orthorhombic AcTe2S [Cmcm, No. 63] by r²SCAN → crystallographic density Dx 6.84 g/cm^3, E_compound − E_competing phases -18 meV/atom, E_coh 4.26 eV per atom, density of states at the Fermi level 0.16 per eV per atom